Computed values

Q: What does r2SCAN meta-GGA give for a La_Al center in ordered Ga₀.₁₂₅Al₀.₈₇₅N (space group #8) (ordered-alloy cell, site 2a, N coordination number 4, mean interatomic distance to these N atoms 1.90 Å)?
A: The Q_Bader(La), q = 0 is 1.81 e.

Task: estimate the r2SCAN meta-GGA result for a La_Zr center in ordered Hf₀.₅Zr₀.₅O₂ (space group #2) (chemically ordered alloy).
Answer: Q_Bader(La), q = +1 2.14 e and Q_Bader(La), q = -1 2.13 e

Task: estimate the DFT (PBEsol) result for La on Mo's site in a stack of amorphous SiO2 between Mo(110) electrodes with 1.8 more O per nm² (1.6 Å from the electrode's outer plane at interface 1, at a site bonded to 6 Mo + 2 O, 8.9×10¹³ per cm²) (remark: one site in one model; the defect moves or rebonds away from this site).
Answer: Bader charge of the La atom 1.68 e

Task: estimate the r2SCAN+rVV10 result for a La_In center in ordered In₀.₇₅Al₀.₂₅As (space group #215) (chemically ordered alloy).
Answer: Q_Bader(La), q = 0 1.68 e

Q: What does DFT (PBEsol) give for La in place of Ta in the a-Al₂O₃ stack between TaN(001) electrodes, with an added 4.8 O/nm² (mixed N/O site (5 N, 1 O), 0.8 Å from the electrode's outermost plane at interface 1, 8.0×10¹³ cm⁻²) (remark: one site in one model)?
A: The Bader charge of the La atom is 1.93 e.

Task: estimate the r2SCAN+rVV10 result for a top La atom (originally bonded to 9 F) carrying 1 DME (DME = 1,2-dimethoxyethane) on (0001) LaF₃ (simulation cell with a 1.33 nm² cross-section parallel to the surface).
Answer: Bader charge of the La atom 2.39 e, total Bader charge of the ligands 0.07 e, La atom outward displacement 0.06 Å, length of the shortest bond between La and a surface atom 2.41 Å and number of surface bonds retained by the La atom 9

Q: What does r2SCAN+rVV10 give for a top La atom (originally bonded to 8 Cl) carrying 2 CO on LaCl3(10-10) (1.96 nm² cell) (remark: a state may be metastable)?
A: The Bader charge of the La atom is 2.16 e, the total Bader charge of the ligands is 0.00 e, the La atom outward displacement is 0.25 Å, the length of the shortest bond between La and a surface atom is 2.89 Å and the number of surface bonds retained by the La atom is 8.

Task: estimate the r2SCAN+rVV10 result for a La_Cd center in greenockite (CdS).
Answer: Q_Bader(La), q = +1 1.93 e

Q: What does r2SCAN meta-GGA give for a La_B center in c-BN?
A: The Q_Bader(La), q = +2 is 1.90 e, the Q_Bader(La), q = +1 is 1.82 e and the Q_Bader(La), q = 0 is 1.76 e.

Q: What does r2SCAN meta-GGA give for a La_B center in Al₇BN₈ (space group #8) (chemically ordered alloy) (remark: may be far off, from a poor partition)?
A: The Q_Bader(La), q = 0 is 1.84 e.

Task: estimate the r2SCAN meta-GGA result for a La_Hf center in tetragonal HfO₂ (remark: this charge state isn't settled).
Answer: Q_Bader(La), q = +1 2.17 e, Q_Bader(La), q = -1 2.13 e and Q_Bader(La), q = -2 2.06 e

Task: estimate the r2SCAN+rVV10 result for a top La atom (originally bonded to 6 O) carrying 1 hfac (the surface has 1 H on its O atoms) on clean hexagonal La₂O₃(0001) surface (simulation cell with a 1.20 nm² cross-section parallel to the surface).
Answer: Bader charge of the La atom 2.11 e, total Bader charge of the ligands -0.91 e, La atom outward displacement 0.05 Å, length of the shortest bond between La and a surface atom 2.30 Å and number of surface bonds retained by the La atom 6

Task: estimate the r2SCAN meta-GGA result for La on Si's site in HfSiO4 (space group I41/amd).
Answer: Q_Bader(La), q = +3 2.09 e, Q_Bader(La), q = +1 2.09 e and Q_Bader(La), q = -1 2.06 e

Task: estimate the r2SCAN+rVV10 result for a La_Mo center in 2H-MoSe₂.
Answer: Q_Bader(La), q = 0 1.52 e, Q_Bader(La), q = -1 1.49 e, Q_Bader(La), q = -2 1.46 e and Q_Bader(La), q = -3 1.43 e

Q: What does LAK give for La on Ti's site in a stack of monoclinic HfO2(010) between TiN(001) electrodes (1.0 Å from the electrode's outer plane at interface 1, at a site bonded to 5 N + 1 O, 9.4×10¹³ per cm²) (remark: one site in one model)?
A: The Bader charge of the La atom is 1.98 e.

Task: estimate the r2SCAN meta-GGA result for La on Li's site in ferroelectric LiTaO3 (space group R3c).
Answer: Q_Bader(La), q = +2 2.12 e

Q: What does r2SCAN meta-GGA give for a La_Al center in MgAl₂O₄ spinel (remark: this charge state isn't settled)?
A: The Q_Bader(La), q = -1 is 1.59 e.

Task: estimate the LAK result for La on Ti's site in a stack of monoclinic ZrO₂(010) between TiN(001) electrodes with 5.5 more O per nm² (electrode surface layer at interface 1, local coordination 5×N + 1×O, areal concentration 9.2×10¹³ cm⁻²) (remark: one site in one model).
Answer: Bader charge of the La atom 1.97 e

Q: What does r2SCAN meta-GGA give for La on C's site in 4H-SiC (space group P63mc) (on the 2b site with 4 Si neighbours at a mean 1.88 Å) (remark: this charge state isn't settled)?
A: The Q_Bader(La), q = +5 is 1.56 e, the Q_Bader(La), q = +3 is 1.21 e, the Q_Bader(La), q = +2 is 1.34 e and the Q_Bader(La), q = +1 is 1.32 e.

Q: What does r2SCAN+rVV10 give for La on Ge's site in Ge4Se3S (space group P-1) (an ordered alloy, on the 2i site with 1 S + 2 Se neighbours at a mean 2.53 Å)?
A: The Q_Bader(La), q = +1 is 1.82 e.

Q: What does HSE06 hybrid DFT give for La substituting for Mo in an amorphous Al₂O₃ capacitor with Mo(110) electrodes and 6.2 additional O atoms per nm² (electrode surface layer at interface 1, local coordination 6×Mo + 3×O, areal concentration 8.9×10¹³ cm⁻²) (remark: one site in one model)?
A: The Bader charge of the La atom is 1.54 e.

Task: estimate the r2SCAN meta-GGA result for a La_Si center in zircon-type ZrSiO₄.
Answer: Q_Bader(La), q = +3 2.09 e, Q_Bader(La), q = +1 2.09 e and Q_Bader(La), q = -1 2.06 e

Task: estimate the r2SCAN meta-GGA result for a La_Si center in beta-Si₃N₄ (space group #176).
Answer: Q_Bader(La), q = 0 1.94 e and Q_Bader(La), q = -1 1.93 e